First-principles data

We ran PET-MAD-S 1.6 (machine-learned potential) on germanium at the titanium position (GeTi) in NiAs-type TiSe (1 of 18 replaced) and found that its ΔE_sub is 3.07 eV.
We ran r2SCAN+D3(BJ)-ATM on yttrium at the hafnium position (YHf) in rhombohedral HfNb3O6 in R-3, no. 148 (1 of 4 replaced) (remark: doubtful: the cell isn't fully relaxed) and found that its ΔE_sub is 0.49 eV.
We ran r2SCAN+D3(BJ)+SOC on antimony at the tellurium position (SbTe) in tetragonal CuZn2GaTe4 in I-42m, no. 121 (1 of 16 replaced) (remark: doubtful: it includes the strain energy of another functional's geometry) and found that its ΔE_sub is 1.11 eV.
We ran DFT-PBEsol on phosphorus at the oxygen position (PO) in cubic Li3SrNb4O12 in Im-3, no. 204 (1 of 24 replaced) and found that its ΔE_sub is 6.24 eV.